First-principles data

[PBE] Ag5AuSn2 (space group Pmm2, no. 25), lattice parameters set to Ag5CuSn2 values: density of states within about 0.2 eV of the Fermi level = 0.288 states/eV per atom
[PBEsol] Li3AgBr4 (space group R-3m) (remark: doubtful): hole mass (harmonic mean over directions) = 1.377 m_e
[PBEsol] β-sodium tetrathioantimonate (remark: doubtful): mean electron effective mass = 0.76 electron masses
[PBE] rocksalt lanthanum monotelluride: density of states within about 0.2 eV of the Fermi level = 0.736 states/eV per atom, mean Fermi velocity = 6.061 10⁵ m/s, shear modulus (Hill average) = 21.51 GPa, Young's modulus (Hill average) = 57.14 GPa, elastic constant C11 = 139.5 GPa, elastic constant C12 = 13.30 GPa
[PBE] ordered Cd0.25Zn0.75O (space group Amm2, no. 38) (remark: without LO-TO splitting): highest zone-center phonon frequency = 547 cm⁻¹
[PBE+D2] CdCu2O3 (space group Cm, no. 8): density of states within about 0.4 eV of the Fermi level = 0.786 states/eV per atom
[r2SCAN] SnPbZrNbO6 (space group Imm2, no. 44), +3% uniaxial strain parallel to [100]: density of states within about 0.2 eV of the Fermi level = 0.245 states/eV per atom, energy relative to the unstrained cell = 3.930 meV/atom, uniaxial stress, positive in tension = 2.953 GPa
[SCAN] Mg2Pt (space group P6_222, no. 180): calculated band gap = 0.00 eV
[CHGNet 0.3.0 (machine-learned potential)] Ti3VO8 (space group Immm, no. 71), -1% uniaxial strain parallel to [010]: volume = 10.6 Å³ per atom
[AM05] InGa2SbBi2 (space group P3m1, no. 156), +1.5% biaxial strain parallel to (0001), zero out-of-plane strain: density of states within about 0.2 eV of the Fermi level = 0.080 states/eV per atom
[PBEsol] Hf4Sn2SiGeO16 (space group P-4m2): lattice constant a = 6.713 Å, lattice constant c = 6.445 Å, density = 7.478 g/cm³, mean distance to the nearest neighbour = 1.863 Å, shortest distance from Si to its first shell of neighbours = 1.653 Å, longest distance from Si to its first shell of neighbours = 1.653 Å
[PBE] Nb4AsP3 (space group C2), +2.25% biaxial strain in the (010) plane (remark: doubtful): density of states within about 0.2 eV of the Fermi level = 0.139 states/eV per atom